Computed values

| Crystal | System | Method | Remark | Theoretical mean energy of the lowest majority-spin Nb d level in the gap (above the valence band edge) [eV] | Theoretical bottom of the lowest majority-spin Nb d level in the gap (above the valence band edge) [eV] | Theoretical top of the lowest majority-spin Nb d level in the gap (above the valence band edge) [eV] | Filling of the lowest majority-spin Nb d level in the gap [%] | Share on Nb of the lowest majority-spin Nb d level in the gap [%] |
|---|---|---|---|---|---|---|---|---|
| HfS2 (P-3m1) with Nb replacing 4.17% of the Hf atoms, i.e. 6.2×10²⁰ Nb atoms per cm³ | bulk layered crystal, periodic array of neutral dopants, at the undoped r2SCAN+rVV10 lattice, site symmetry 2/m, no spin-orbit coupling | TASK on r2SCAN+rVV10 geometries | not checked against measurements; another form is close in energy, and other methods may prefer it | 1.00 | 0.95 | 1.03 | 100 | 62 |